{"formula": "alpha-cristobalite-like carbon dioxide", "case": "(1 0 0) surface plane, 8.0 Å slab", "xc": "PBE", "remark": "doubtful: it includes the strain energy of another functional's geometry", "surface formation energy [J/m2]": 0.2}
{"formula": "cubic strontium disilicide", "case": "(0 0 1) surface plane, 9.7 Å slab", "xc": "PBEsol", "surface formation energy [J/m2]": 1.0}
{"formula": "orthorhombic lanthanum lutetium oxide", "case": "(1 0 0) surface plane, 9.0 Å slab", "xc": "PBE+D3(BJ)", "remark": "doubtful: it includes the strain energy of another functional's geometry", "surface formation energy [J/m2]": 1.4}
{"formula": "hcp copper", "sg": "P6_3/mmc, no. 194", "case": "(0001) surface plane, 8.4 Å slab", "xc": "vdW-DF-cx", "remark": "doubtful: it includes the strain energy of another functional's geometry", "surface formation energy [J/m2]": 1.7, "experiment": "Cu (phase not stated): mean surface energy 1.72 J/m² (at the melting point)"}
{"formula": "rock-salt ZrN", "sg": "Fm-3m", "case": "(001) surface, 13.7 Å film", "xc": "PET-OMat-S (machine-learned potential)", "surface formation energy [J/m2]": 1.2}
{"formula": "rock-salt rubidium hydride", "sg": "Fm-3m, no. 225", "case": "(1 1 0) surface plane, 8.4 Å slab", "xc": "PBE+D4", "surface formation energy [J/m2]": 0.3}
{"formula": "AgP2 (silver diphosphide)", "sg": "P2_1/c, no. 14", "case": "(0 0 1) surface plane, 10.9 Å slab", "xc": "PBE", "surface formation energy [J/m2]": 0.9}
{"formula": "In5PAs4", "sg": "I-4, no. 82", "case": "(1 0 0) surface plane, 14.3 Å slab", "xc": "PBEsol", "surface formation energy [J/m2]": 0.8}